| formula | symmetry | system | experimental value | functional | result |
|---|---|---|---|---|---|
| orthorhombic MgB2C2 | Pnnm, orthorhombic | neutral B vacancy, 60-atom cell, from the pure elements | - | SevenNet-l3i5 (machine-learned potential) | E_form 4.0 eV |
| orthorhombic TaBa5N4F2 | Amm2, orthorhombic | neutral Ba vacancy (4-fold site), 36-atom cell | - | r²SCAN | electronic density of states near the Fermi level (within about 0.4 eV) 0.130 states/eV per atom |
| tetragonal GaMnGe | I4/mmm, tetragonal | - | GaMnGe (Cu2Sb type, P4/nmm): ordered moment 1.66 μB (for Mn, M(I) site) | HSE | electronic density of states near the Fermi level (within about 0.2 eV) 0.358 states/eV per atom; DOS spin polarization near EF -23.40 %; highest spin magnetic moment among all atomic sites 3.383 μB |
| orthorhombic AuRu2La5 | Fmmm, orthorhombic | Ni dopant on a Ru site, 1 in 8 | - | GGA-PBEsol | electronic density of states near the Fermi level (within about 0.4 eV) 0.971 states/eV per atom |
| Ga2Al2As3Sb | P3m1 | neutral Sb-on-As antisite (next to 1 Al and 3 Ga), 32-atom cell, from the pure elements | - | r²SCAN | E_form 0.6 eV |
| trigonal Nb2HfC3 | P-3m1, trigonal | - | - | r²SCAN | electronic density of states near the Fermi level (within about 0.2 eV) 0.260 states/eV per atom |
| monoclinic Sn3Pd3Cu5 | Cm, monoclinic | - | - | HSE | E_f -0.3 eV atom⁻¹ |
| PtCuAl | F-43m | (110) surface, 4.1 Å film | - | vdW-DF-cx | E_vac − EF 4.7 eV |
| hexagonal Zn3Ag3Mg | P63/m, hexagonal | - | - | PET-MAD-S 1.6 (machine-learned potential) | wavenumber of the lowest-lying optical phonon at the Brillouin zone centre (negative if imaginary) 64.85 1/cm |
| Ag9Cu | P2/m | - | - | HISS | electronic density of states near the Fermi level (within about 0.4 eV) 0.212 states/eV per atom |
| hexagonal Ni2Mo | P6/mmm, hexagonal | (11-20) slab, 10.1 Å film | - | r²SCAN | surface formation energy 2.9 J/m² |
| orthorhombic TiSc3N4 | Cmmm, orthorhombic | C dopant on a N site (next to 5 Sc and 1 Ti), 1 in 16 | - | r2SCAN+D3(BJ) | electronic density of states near the Fermi level (within about 0.4 eV) 0.159 states/eV per atom |